- AlFe₈Ta₂Ti (space group P3m1): r2SCAN meta-GGA shortest Fe–Fe bond length 2.37 Å, closest Fe–Al contact distance 2.78 Å, closest Ta–Fe contact distance 2.78 Å, closest Ti–Fe contact distance 2.79 Å
- SnRh₂ (space group Pnma): r2SCAN meta-GGA d ln M/d ln V 3.09, bulk modulus −V(∂P/∂V) 197 GPa